| Crystal | Space group | Functional | Result |
|---|---|---|---|
| PdVSi | No. 62 | r²SCAN | shortest Pd–Si distance 2.36 angstrom; shortest V–Si distance 2.59 angstrom |
| AuK$_{2}$OH | No. 11 | r²SCAN | shortest O–H distance 0.97 angstrom; shortest K–O distance 2.57 angstrom; shortest K–Au distance 3.38 angstrom |